At the r²SCAN+rVV10, with polar phonons by Feynman's polaron level, tetragonal K₂HgSnSe₄ in I-42m, tetragonal shows a phonon-renormalized hole mass (Fröhlich polaron) of 1.544 m0.